formula, symmetry, theory, net spin moment [μB per atom]
SiO2 (silica), I-42d, r²SCAN0, 0.00